Computed values

Compound	Case	Method	Remark	Result
AlN	Hf atom occupying an Al lattice site, charge +1, atom: N with 3 Al at 1.91 Å and 1 Hf at 2.05 Å, 2.0 Å from the defect	DFT (r2SCAN)	-	ground-state Bader charge of N -2.19 e; N Bader charge variation ΔQ with respect to the perfect lattice 0.21 e
polar Pca2₁ HfO2 with cation-site fractions of 3.12% Ca and 6.25% Nb	zero external stress, random alloy modelled by one Hf29Nb2CaO64 SQS	DFT (r2SCAN)	not checked against measurements	Hill average of the bulk modulus, KH 212 GPa; VRH shear modulus 113 GPa
gas-phase ion-pair formation e⁻ + AlH(vinyl) → AlH⁺ + C2H3⁻ + e⁻	-	ωB97M-V//ωB97X-D3(BJ)	not checked against measurements	thermodynamic threshold (T = 0 K) 9.70 eV
hydroxylated m-HfO2(-111) with 2.3 terminal and 2.3 bridging OH groups per nm²	band of the symmetric Si-C stretch of CH3 bonded to Si (one mode per cell) at the reacting site after the step O-H* + SiMe3(NMe2) → O-SiMe3* + HNMe2, cell area 1.3 nm²	rev-vdW-DF2	the product may have lower forms	bond length averaged over the stretching bonds 1.877 Å
bare Ru(0001)	reaction Ru(EtCp)(NC4H4) → C11H12NRu* + H* (by C-H scission; Ru(EtCp)(NC4H4) = (ethylcyclopentadienyl)(pyrrolyl)ruthenium), 1.01 nm² cell	rev-vdW-DF2//r2SCAN+rVV10	r2SCAN+rVV10 missed its lab check on barriers; crowded by its periodic images; the adsorbed molecule has a nearly broken bond	activation barrier relative to the adsorbed state 0.86 eV
a-SiO2 surface covered with fluorine at 4.1 atoms/nm²	reaction RuO4 → RuO4 (which only trades O with the surface, and is left with no bond to it), lateral cell area 1.45 nm², under 10 Pa of gas	transition-state theory on rev-vdW-DF2//r2SCAN+rVV10	this method missed its lab check on sticking probabilities; a product has no bond to the surface, and might desorb; one patch of a glass that a learned potential made; other bonds change too; the slab has a lower form; with estimated vibrations	common logarithm of the net per-site reaction rate in s⁻¹ at 150 °C, competition from other reactions ignored -23.2; common logarithm of the net per-site reaction rate in s⁻¹ at 250 °C, competition from other reactions ignored -18.8; common logarithm of the net per-site reaction rate in s⁻¹ at 350 °C, competition from other reactions ignored -15.8; common logarithm of the net per-site reaction rate in s⁻¹ at 450 °C, competition from other reactions ignored -13.6
gaseous Hf(NMe2)3(OH)⁺	doublet, cation of: tris(dimethylamido)(hydroxo)hafnium	ωB97X-D3(BJ)	-	zero-point energy EZP 7.019 eV
the aqueous cleavage of the Si-O bond of SiH2(OH)-OSiH3 (a cluster model of hydrogen silsesquioxane) by acid hydrolysis with H3O⁺	3 further explicit waters, etchant at 1 mol/L, associative path	ωB97M-V/C-PCM//B3LYP-D4	this method missed its lab check; in ωB97M-V/SMD it lies below a neighboring minimum, so is no barrier from that side; probably too high, as the hydronium must stay beside the bond	ΔG at 25 °C from the separated reactants to the first transition state (Si–O bond formation with hydrogen transfer) 77.6 kJ mol⁻¹; Gibbs free energy of TS2 (Si–O bond cleavage with H transfer) relative to the separated reactants at 25 °C 75.6 kJ mol⁻¹